Compound; Symmetry; Case; Functional; Remark; Result
gaseous Ga(vinyl)⁺; -; doublet, cation of: vinylgallium; ωB97X-D3(BJ); -; "zero-point energy 1.092 eV; lowest harmonic frequency 203 1/cm; highest harmonic vibrational frequency 3225 1/cm"
transition state for the gas-phase reaction of HfI4 with Si(OH)(CH3)(OSiH3)2 to give Hf(OSi(CH3)(OSiH3)2)I3 and HI; -; "singlet path; second reactant: a molecular model of a silanol beside a methyl; surface modeled: a low-k organosilicate"; ωB97X-D3(BJ); another of the model's groups binds in the highest saddle, which may lie too low; "Hf···I separation in the bond undergoing cleavage 3.03 Å; order of the breaking hafnium-iodine bond from Mayer analysis 0.52; H···O separation in the bond undergoing cleavage 1.52 Å; order of the breaking hydrogen-oxygen bond from Mayer analysis 0.14; Hf-O distance (forming bond) 2.03 Å; MBO of the forming Hf–O bond 0.79"
amorphous HfO2 surface bearing 6.7 OH groups per nm²; -; "reaction O-H* + Hf(MeCp)2Me(OMe) → O-Hf(MeCp)2(OMe)* + CH4 (Hf(MeCp)2Me(OMe) = methoxo(methyl)bis(methylcyclopentadienyl)hafnium) at a full inhibitor layer of acetic acid (bound by AcOH + OH* → C2H3O2* + H2O; 6.7 per nm²), less one molecule per cell,, A = 1.19 nm², P = 10 Pa"; transition-state theory on r²SCAN+rVV10; "not checked against measurements; a lower path may exist; a spectator ligand has slipped on or left its metal; a surface atom is drawn up, over an unknown barrier; an unconfirmed saddle; one patch of a glass that a learned potential made; with estimated vibrations"; "log10 A (s⁻¹), reaction from the adsorbed state, 250 °C 10.1; decadic logarithm of the rate coefficient in s⁻¹ for reaction out of the adsorbed state at 250 °C -5.6"
gaseous Rh(CO); -; name: carbonylrhodium; ωB97M-V//ωB97X-D3(BJ); not checked against measurements; "ionisation energy (vertical) 7.88 eV; AIE 7.68 eV"
corundum (aluminum(III) oxide); -; V_O–V_O pair, charge 0, atom: O with 4 Al at 1.85 to 1.99 Å, 2.5 Å from the defect; HSE06 ΔSCF on r²SCAN geometries; such values missed their lab check; binding-energy shift of the O 1s photoemission peak from its position in the defect-free material -0.17 eV
amorphous oxide with a metal composition of In:Ga:Zn = 5:1:3; -; "O atom (bonded to 2 In and 1 Ga; 2.91 Å from the defect) at an O vacancy holding two H (charge 0; as two H on metals; the missing O was bonded to 3 In and 1 Zn; nearest metals In at 1.9 Å, In at 2.5 Å, In at 2.5 Å, Zn at 2.6 Å and In at 3.6 Å)"; r2SCAN; "not checked against measurements; a learned potential made the glass; with the core hole its sign may differ"; "initial-state chemical shift of the O 1s binding energy from its mean in the defect-free film -0.34 eV; change in the atom's initial-state O 1s binding energy on introducing the defect 0.00 eV"
amorphous InGaZnO4 bearing 6.9 OH groups per square nanometer; -; "F atom (bonded to W; accepting an H bond from O; one of 4 alike) of intact adsorbed WF6, at a coverage of 0.86/nm²"; HSE06 ΔSCF on r²SCAN+rVV10 geometries; "its lab check passed, but had no case like this; one small patch, and a learned potential made the glass; the surface is metastable, as it has a lower form; a bond of the surface opens"; fluorine 1s ionisation energy referred to the adsorbate-free surface's vacuum level after calibration against a single measured line 689.92 eV
amorphous oxide with a metal composition of In:Ga:Zn = 1:3:6; -; "Ga atom (bonded to 4 O; to 5 O without the defect; 2.27 Å from the defect) at an O vacancy (charge +2; the missing O was bonded to 2 In, 1 Ga and 1 Zn; nearest metals In at 2.0 Å, Zn at 2.2 Å, Ga at 2.3 Å, In at 2.7 Å and Zn at 3.3 Å)"; r2SCAN; "not checked against measurements; a learned potential made the glass; includes a lasting rearrangement of the glass; without the cell's charged background, about 0.2 eV higher per unit of positive charge; with the core hole its sign may differ"; "initial-state chemical shift of the Ga 1s binding energy from its mean in the defect-free film -0.15 eV; change in the atom's initial-state Ga 1s binding energy on introducing the defect 0.27 eV"
dissociation of adsorbed CH3CH2CH into CH3CH2C* and H* on Al-terminated Al3Ti(110); -; -; r²SCAN+rVV10//rev-vdW-DF2; not checked against measurements; ΔE_rxn (species adsorbed separately) 0.23 eV
gas-phase dissociation AlCl2(hfac)⁺ → AlCl(hfac)⁺ + Cl; -; hfac: hexafluoroacetylacetonato; ωB97M-V//ωB97X-D3(BJ); not checked against measurements; E_diss at 0 K 1.41 eV
Ru(0001)-(2×2)-O surface (0.25 ML, hcp sites); -; reaction H2O → OH* + H* (dissociative adsorption), in-plane supercell area 1.01 nm²; r²SCAN+rVV10; -; "net Bader charge of the reacting Ru atom at the saddle point 0.26 e; net Bader charge of the reacting H atom at the saddle point 0.64 e"
amorphous oxide with a metal composition of In:Ga:Zn = 3:1:2; -; "Zn atom (neighbours O at 1.93, 1.99, 2.09 and 2.11 Å; nearest metal In at 3.00 Å), pristine, quenched model 7"; r²SCAN ΔSCF; "not checked against measurements; a learned potential made the glass"; core-electron binding energy shift ΔCEBE of Zn 2p from the Zn mean in the defect-free film -0.02 eV
interface between SiO2 and Si(001) in model 3; -; Si dangling bond (backed by three Si, a model of the Pb1 centre) with added H near the interface, z = 1.1 Å into Si, with z = 0 at interface 1; HSE06; "one site in one model; a lower structure may be missing; this method missed its lab check"; "dissociation energy for release of a free H atom, defect charge q = 0 in both initial and final states 3.31 eV; energy required to remove H as a free atom with EF at the top of the Si valence band 3.19 eV; Eb vs. free H atom (EF at Si midgap, positive if bound) 3.31 eV; hydrogen binding energy referenced to the free atom for a Fermi level at the silicon conduction band edge (positive when bound) 3.27 eV"
interstitial O in amorphous In-Ga oxide (In:Ga = 1:2); -; at a site where it rests at charge 0 as a peroxide ion, with O bonded to Ga at 1.95 Å, In at 2.31 Å, In at 2.54 Å, and O bonded to In at 2.19 Å, In at 2.22 Å, In at 2.49 Å, Fermi level at the conduction band minimum, against ½O2; DD-PBE0; "a learned potential made the glass; not checked against measurements, and a related check on crystals missed; one site in one model"; "ΔEf (charge 0) 1.05 eV; ΔEf (charge -2) -2.65 eV"
cobalt disilicide; Fm-3m; free-standing (111) slab, 1.23 nm thick,, 12 atomic planes, both sides ending in Si 0.77 Å above the adjacent Co plane as cut, ordered H overlayer adsorbed on the upper side at 8.2 atoms nm⁻², current in the [10-1] direction at 300 K; RPBE on rescaled r²SCAN geometries; not checked against measurements; "ballistic Landauer conductance per unit width at μ − EF = -0.2 eV 11.3 G₀/nm; ballistic Landauer conductance per unit width at μ − EF = -0.1 eV 11.5 G₀/nm; ballistic Landauer conductance per unit width at μ − EF = +0.1 eV 9.89 G₀/nm; ballistic Landauer conductance per unit width at μ − EF = +0.2 eV 9.26 G₀/nm"
P at the Σ9 (114)[1-10] symmetric tilt grain boundary in bcc Mo; -; one solute atom per 0.84 nm²; PBEsol; the same calculation in r2SCAN missed its lab check; energy change on moving the solute from a substitutional site in bulk Mo to the most stable segregation site -1.97 eV
a free-standing (011) film of 8 cation layers cut from polar orthorhombic (Pca21) Hf0.5Zr0.5O2; -; polar axis c, Hf and Zr in alternate planes, with 2 × (O replaced by 2 F) on each face per 37 Å² cell; r²SCAN+rVV10; not checked against measurements; cation interlayer relaxation Δd_7,8 vs. bulk (counted from the P+ surface) -0.7 %
diamond cubic Si; Fd-3m; Ag on Si's site, charge 0, spin 1/2, about Cs symmetry, nucleus: Si with 4 Si at 2.35 to 2.36 Å, 6.71 Å from the atom with the most spin, mean of 2 alike; PBEsol on HSE06 geometries; "not the lowest state that a search found; not HSE06's ground state; may be spin-contaminated; sensitive to the k-mesh; rough, as it's sensitive to the k-mesh; the isotropic part lacks core polarization"; "isotropic HFCC of ²⁹Si -16.8 MHz; ²⁹Si anisotropic HFCC A_aniso (A∥ = A_iso + 2A_aniso) -3.21 MHz"
CN adlayer on the Si-terminated HfSi(210) surface (b < c < a); -; slab cell with a surface area of 1.07 nm²; RPBE//rev-vdW-DF2; "not checked against measurements; the surface itself rearranges"; coverage-dependent average formation energy per adsorbate, θ = 6.5 nm⁻², relative to CH4, NH3 and H2 in the gas phase 2.90 eV
aluminum-doped ZrO2, monoclinic P21/c polymorph, 6.25% cation-site substitution, 1.56% of O sites vacant as compensation; -; in-plane lattice fixed to the polar phase's (001) plane at +2% biaxial strain, most stable orientation of this phase, one Zr30Al2O63 special quasirandom structure; r²SCAN+rVV10; -; "Bader charge of Al (average) 2.59 e; Bader charge of Zr (average) 2.68 e; Bader charge of O (average) -1.36 e"
2H-WSe2; P63/mmc; interstitial Ag; DD-RSH-CAM; "a lower state may be missing; this method missed its lab check"; "highest stable charge q 1 e; lowest charge state that is stable 0.00 e"
Ir(111), with a quarter layer of O in fcc hollows (2×2); -; reaction RuCp2 → Ru(C5H5)* + C5H5* (dissociative adsorption), in-plane supercell area 1.02 nm²; r²SCAN+rVV10; the saddle covers only part of the step; "zero-point vibrational contribution to the activation energy out of the adsorbed precursor state 0.02 eV; difference in zero-point energy between the transition state and the separated reactants -0.08 eV"
B-Nb2O5; C2/c; Sc on Nb's site; r²SCAN with HSE06 band edges; "less sure for a partly filled d or f shell; the host's gap is unsure"; "ε(0/-2) − Ev 1.11 eV; Ec − ε(0/-2) 2.96 eV"
[MnO2(OH)2] in aqueous solution; -; tetrahedral, doublet; ωB97M-V/SMD//B3LYP-D4 with no outer waters; -; "orbital energy of the HOMO -11.211 eV; lowest unoccupied MO energy (orbital may be spatially diffuse) -2.744 eV; Gibbs energy of solvation in a continuum solvent -48.0 kJ/mol; molecular dipole moment 4.13 D"
WO3 (amorphous, OH: 4.1 nm⁻², W native oxide model) vs SiO2 (amorphous, OH: 4.1 nm⁻²); -; initial uptake of Hf(NO3)4 with no inhibitor, p_precursor = 10 Pa; transition-state theory on HSE06-D3(BJ)//r²SCAN+rVV10 (no better than guessing on published processes); "r2SCAN+rVV10 missed its lab check on sticking probabilities; first steps on ideal surfaces, not a film's selectivity; one patch of a glass that a learned potential made; the slab has a lower form; this approach missed its lab check on selectivity; uptake on oxidised W may be too high"; "log10 of the uptake rate on oxidised W over that on SiO2 at 150 °C 3.4; log10 of the uptake rate on oxidised W over that on SiO2 at 250 °C 4.0; log10 of the uptake rate on oxidised W over that on SiO2 at 350 °C 4.3"
gas-phase reaction SiH2Cl2 → SiCl2 + H2; -; -; ωB97M-V//PBE0-D3(BJ); this method missed its lab check; "ΔH^‡(298 K), single step 306.7 kJ/mol; Δ‡G (one step, 298 K, 1 bar) 305 kJ/mol; Δ‡G (one step, 500 K, 1 bar) 303 kJ/mol; Δ‡G (one step, 700 K, 1 bar) 302 kJ/mol"
organosilica glass (SiCOH) with Si:CH3 = 3:1 (model composition Si30C10O55H30); -; one Kr atom, at the limiting aperture of a single model cell, centered 1.23 Å from the closest atom of the undeformed glass, with a nearest contact of 2.73 Å from diffusant Kr to network H; r²SCAN+rVV10; "not checked against measurements; the glass is a bond-switching model"; "activation energy of permeability (peak of the lowest-barrier path across the glass, gas-phase reference) 0.75 eV; diffusion barrier (highest point on the lowest-barrier path through the glass, relative to the lowest-energy site) 1.03 eV; zero-point contribution to the permeation barrier 0.01 eV"
amorphous oxide with a metal composition of In:Ga:Zn = 10:1:1; -; "O atom (bonded to 4 In; to 3 In without the defect; 3.29 Å from the defect) at an O vacancy (charge +2; the missing O was bonded to 4 In; nearest metals In at 2.1 Å, In at 2.3 Å, In at 2.7 Å, In at 2.9 Å and In at 3.2 Å)"; HSE06 on r²SCAN geometries; "such values missed their lab check; a learned potential made the glass"; electric quadrupole coupling constant C_Q of the O-17 nucleus -4.06 MHz
amorphous In-Ga-Zn oxide (In:Ga:Zn = 2:1:1); -; "In atom (bonded to 5 O; to 6 O without the defect; 2.19 Å from the defect) at an O vacancy (charge 0; the missing O was bonded to 3 In and 1 Zn; nearest metals Zn at 1.8 Å, In at 1.9 Å, In at 2.1 Å, In at 2.2 Å and In at 3.6 Å)"; HSE06 on r²SCAN geometries; "such values missed their lab check, which had only other elements; a learned potential made the glass; includes a lasting rearrangement of the glass"; quadrupole coupling constant C_Q of ¹¹⁵In 168 MHz
gallium mononitride; -; Au_i; DD-RSH-CAM; -; nearest-neighbour Au–N distance, charge state +1 1.95 Å
germanium; -; Zn_i, spin state with total moment 0 μB for defect charge +2 and 1 μB for defect charge +1; DD-r²SCAN; such values missed their lab check; "Franck–Condon shift dFC in charge state +2, from the geometry of charge state +1 0.01 eV; Huang–Rhys factor S for relaxation in charge state +2 from the geometry of charge state +1 0.69; ħω_eff, charge state q = +2, along the +2/+1 configuration coordinate 19 meV; Franck–Condon shift dFC in charge state +1, from the geometry of charge state +2 0.01 eV; Huang–Rhys factor S for relaxation in charge state +1 from the geometry of charge state +2 0.68; ħω_eff, charge state q = +1, along the +2/+1 configuration coordinate 19 meV"
P-doped Si3Ge (P-4m2, 6.25% of Ge sites substituted, 7.5×10²⁰ cm⁻³); -; ordered alloy, periodic dopants in charge state q = 0, undoped lattice parameters from r2SCAN, w/o SOC; TASK on r²SCAN geometries; not checked against measurements; number of conduction-band electrons per donor 1